Simulation summary

amorphous SiO2 slab bearing 4.1 OH per square nanometer of surface, band of the rock of CH2 bonded to two C (mixed with the skeletal bend at CH2 bonded to two C; the lower in wavenumber of 2 such; one mode per cell) at the reacting site after the step O-H* + SiMe3(NC4H8) → O-SiMe2(NC4H8)* + CH4, 1.5 nm² supercell
functional: r2SCAN+rVV10
remark: not checked against measurements; one small patch, and a learned potential made the glass; the product may have lower forms
infrared intensity (per cell, field normal to the surface): 0.0 km/mol

clean Si(001)-2×1, with its top two layers of Ge, band of the Ge-H stretch of GeH bonded to three Ge (one mode per cell) at the reacting site after the step AsH3(g) → AsH2* + H* (at the two atoms of one dimer (bare Ge and bare Ge)), 2.4 nm² supercell
functional: rev-vdW-DF2
remark: not checked against measurements; the product may have lower forms
infrared intensity (per cell, field normal to the surface): 18 km/mol